Computed values

- Tm2MgSe4 (Fd-3m, No. 227), (110) surface, terminated by a half-occupied layer of Tm over Se: r2SCAN+rVV10 surface formation energy 1.1 J/m²